Q: What does r2SCAN give for the neutral point defect Au_Ag in SnAgAu2 (P4/mmm) (32-atom cell, from the pure elements)?
A: The defect formation energy is 0.05 eV.